First-principles data

monolayer Bi2Te3 on Re(0001)
functional: r2SCAN+rVV10 with HSE06 band edges
remark: this method failed a lab check: a barrier's change between two contacts, against spectra
φBn: -0.914 eV
φBp: 1.352 eV

CoPt (Cmcm)
functional: r2SCAN
electric field gradient asymmetry η at the cobalt nucleus: 0.88
zz component of the Pt electric-field-gradient tensor in its principal axis system: -8.18 ×10²¹ V/m²
electric field gradient asymmetry η at the platinum nucleus: 0.06

O3PbTi (C2/c), hydrogen interstitial
functional: DD-RSH-CAM
donor ionization energy (+/0): 0.97 eV
transition level ε(0/−) measured down from the CBM: 0.89 eV

Sc2MnSi3 (P63/mmc)
functional: r2SCAN + spin-orbit coupling
orbital moment per Mn atom (M ∥ c): 0.017 μ_B
orbital moment μL of Mn for spins parallel to the a axis: 0.018 μ_B

Ba3Ga4Mg2 (C2/m)
functional: r2SCAN
formation energy per atom: -0.37 eV per atom

Ba3Pt (Cmcm)
functional: r2SCAN+rVV10
zz component of the Pt electric-field-gradient tensor in its principal axis system: -24.1 ×10²¹ V/m²
electric field gradient asymmetry η at the platinum nucleus: 0.41

Cl6IrRb2Tl (Pmmn)
functional: r2SCAN+rVV10
zz component of the Ir electric-field-gradient tensor in its principal axis system: 0.40 ×10²¹ V/m²
electric field gradient asymmetry η at the iridium nucleus: 0.05
Ir NQCC (absolute value): 7.87 MHz
highest ν_NQR(Ir): 3.93 MHz

InO4V-V, molybdenum replacing vanadium
functional: r2SCAN with HSE06 band edges
remark: further charges may be stable
donor ionization energy (+/0): 0.29 eV